Simulation summary

crystal & symmetry & system & functional & remark & cleavage energy [J/m2] \\
\hline
tungsten molybdenum rhenium sulfide WMo₂ReS₈ & Cm, #8 & 2D form, layer number N = 1 & rev-vdW-DF2 & - & 0.41 \\
SbSeCl & P2$_1$/m & 2D slab, 1 layer & r2SCAN+D3(BJ) & doubtful: it relaxed to a cell whose proportions differ from the given one's by over 8% & 0.23 \\